{"formula": "CdTe", "sg": "F-43m", "case": "twin lamella three spacings thick on (111), both faces together, repeated every 57 Å", "xc": "TASK on r²SCAN geometries", "remark": "not checked against measurements; a shift away from the gap comes only from the repetition", "theoretical BGN [eV]": -0.005, "valence-band offset relative to the perfect crystal (positive when the edge is higher) [eV]": 0.003, "CBM shift relative to the perfect crystal [eV]": 0.008}
{"formula": "GaP", "sg": "F-43m", "case": "extrinsic stacking fault on (111), repeated every 50 Å", "xc": "TASK on r²SCAN geometries", "remark": "not checked against measurements", "theoretical BGN [eV]": 0.021, "valence-band offset relative to the perfect crystal (positive when the edge is higher) [eV]": 0.017, "CBM shift relative to the perfect crystal [eV]": -0.004}
{"formula": "GaN", "sg": "F-43m", "case": "shifted antiphase boundary on (110), repeated every 30 Å", "xc": "HSE06 on r²SCAN geometries", "remark": "not checked against measurements", "theoretical BGN [eV]": 0.135, "valence-band offset relative to the perfect crystal (positive when the edge is higher) [eV]": 0.135, "CBM shift relative to the perfect crystal [eV]": 0.000, "theoretical band gap of the unfaulted crystal [eV]": 3.017}
{"formula": "silicon carbide (SiC)", "sg": "#186", "case": "(0001) double Shockley stacking fault (6,2), 4H polytype, Zhdanov numbers counted towards the Si face, under 3% tensile strain along the plane's normal, counting the work against that constant stress, repeated every 52 Å", "xc": "TASK on r²SCAN geometries", "remark": "not checked against measurements", "theoretical BGN [eV]": 0.605, "valence-band offset relative to the perfect crystal (positive when the edge is higher) [eV]": 0.032, "CBM shift relative to the perfect crystal [eV]": -0.573}
{"formula": "zinc oxide (ZnO)", "sg": "#186", "case": "(0001) I1 intrinsic stacking fault, under 2% tensile biaxial strain in the plane, repeated every 48 Å", "xc": "HSE06 on r²SCAN geometries", "remark": "not checked against measurements", "theoretical BGN [eV]": 0.048, "valence-band offset relative to the perfect crystal (positive when the edge is higher) [eV]": 0.029, "CBM shift relative to the perfect crystal [eV]": -0.019, "theoretical band gap of the unfaulted crystal [eV]": 2.545}
{"formula": "zinc sulphide (ZnS)", "sg": "#216", "case": "(111) CTB, a rotation twin, under 2% compressive biaxial strain in the plane, repeated every 34 Å", "xc": "TASK on r²SCAN geometries", "remark": "not checked against measurements; a shift away from the gap comes only from the repetition", "theoretical BGN [eV]": -0.005, "valence-band offset relative to the perfect crystal (positive when the edge is higher) [eV]": 0.002, "CBM shift relative to the perfect crystal [eV]": 0.006}
{"formula": "zinc selenide (ZnSe)", "sg": "#216", "case": "(110) antiphase domain boundary with a lateral shift, after sliding sideways from the ideal structure, repeated every 30 Å", "xc": "HSE06 on r²SCAN geometries", "remark": "not checked against measurements; a shift away from the gap comes only from the repetition", "theoretical BGN [eV]": 0.064, "valence-band offset relative to the perfect crystal (positive when the edge is higher) [eV]": 0.104, "CBM shift relative to the perfect crystal [eV]": 0.040}
{"formula": "gallium antimonide (GaSb)", "sg": "#216", "case": "(110) antiphase domain boundary with a lateral shift, after sliding sideways from the ideal structure, repeated every 30 Å", "xc": "r2SCAN meta-GGA", "remark": "not checked against measurements; a shift away from the gap comes only from the repetition", "theoretical BGN [eV]": 0.092, "valence-band offset relative to the perfect crystal (positive when the edge is higher) [eV]": 0.128, "CBM shift relative to the perfect crystal [eV]": 0.037}
{"formula": "aluminum nitride (AlN)", "sg": "#216", "case": "hexagonal stacking inclusion, four layers thick, on (111), both faces together, repeated every 55 Å", "xc": "r2SCAN meta-GGA", "remark": "not checked against measurements", "theoretical BGN [eV]": 0.424, "valence-band offset relative to the perfect crystal (positive when the edge is higher) [eV]": 0.298, "CBM shift relative to the perfect crystal [eV]": -0.126}
{"formula": "germanium (Ge)", "sg": "#227", "case": "hexagonal stacking inclusion, four layers thick, on (111), both faces together, repeated every 53 Å", "xc": "TASK on r²SCAN geometries", "remark": "not checked against measurements", "theoretical BGN [eV]": 0.229, "valence-band offset relative to the perfect crystal (positive when the edge is higher) [eV]": 0.084, "CBM shift relative to the perfect crystal [eV]": -0.145}
{"formula": "cadmium sulphide (CdS)", "sg": "#186", "case": "(0001) I1 intrinsic stacking fault, under 3% tensile strain along the plane's normal, counting the work against that constant stress, repeated every 52 Å", "xc": "TASK on r²SCAN geometries", "remark": "not checked against measurements", "theoretical BGN [eV]": 0.009, "valence-band offset relative to the perfect crystal (positive when the edge is higher) [eV]": 0.002, "CBM shift relative to the perfect crystal [eV]": -0.007}
{"formula": "indium arsenide (InAs)", "sg": "#216", "case": "intrinsic stacking fault (ISF) on (111), under 3% compressive strain along the plane's normal, counting the work against that constant stress, repeated every 48 Å", "xc": "HSE06 on r²SCAN geometries", "remark": "not checked against measurements; the cell has little or no gap; a shift away from the gap comes only from the repetition", "theoretical BGN [eV]": -0.016, "valence-band offset relative to the perfect crystal (positive when the edge is higher) [eV]": -0.005, "CBM shift relative to the perfect crystal [eV]": 0.011}
{"formula": "CdSe", "sg": "F-43m", "case": "twin lamella three spacings thick on (111), both faces together, repeated every 53 Å", "xc": "TASK on r²SCAN geometries", "remark": "not checked against measurements; a shift away from the gap comes only from the repetition", "theoretical BGN [eV]": -0.005, "valence-band offset relative to the perfect crystal (positive when the edge is higher) [eV]": 0.005, "CBM shift relative to the perfect crystal [eV]": 0.010}
{"formula": "beryllium oxide (BeO)", "sg": "#186", "case": "deformation-type intrinsic stacking fault (I2) on (0001), under 3% compressive strain along the plane's normal, counting the work against that constant stress, repeated every 51 Å", "xc": "HSE06 on r²SCAN geometries", "remark": "not checked against measurements", "theoretical BGN [eV]": 0.405, "valence-band offset relative to the perfect crystal (positive when the edge is higher) [eV]": 0.040, "CBM shift relative to the perfect crystal [eV]": -0.365, "theoretical band gap of the unfaulted crystal [eV]": 9.788}
{"formula": "indium nitride (InN)", "sg": "#186", "case": "(0001) I1 intrinsic stacking fault, under 3% compressive strain along the plane's normal, counting the work against that constant stress, repeated every 47 Å", "xc": "HSE06 on r²SCAN geometries", "remark": "not checked against measurements", "theoretical BGN [eV]": 0.030, "valence-band offset relative to the perfect crystal (positive when the edge is higher) [eV]": 0.008, "CBM shift relative to the perfect crystal [eV]": -0.021, "theoretical band gap of the unfaulted crystal [eV]": 0.820}
{"formula": "aluminum phosphide (AlP)", "sg": "#216", "case": "(110) antiphase boundary, after sliding sideways from the ideal structure, repeated every 29 Å", "xc": "r2SCAN meta-GGA", "remark": "not checked against measurements", "theoretical BGN [eV]": 0.719, "valence-band offset relative to the perfect crystal (positive when the edge is higher) [eV]": 0.646, "CBM shift relative to the perfect crystal [eV]": -0.073}